First-principles data

| compound | space group | method | maximum magnetic moment on an individual atom [μ_B] | magnetisation μ0M [T] | energy gain of the FM state over the most stable alternative spin configuration [meV per magnetic atom] |
|---|---|---|---|---|---|
| K2NaOsO6 | Imm2 | r²SCAN | 0.49 | 0.00 | -2 |